Crystal & Case & Functional & Substitution energy [eV] \\
\hline
t-zirconium dioxide & Sc replacing Zr, sublattice concentration 1/8 & PET-OMat-S (machine-learned potential) & 2.68 \\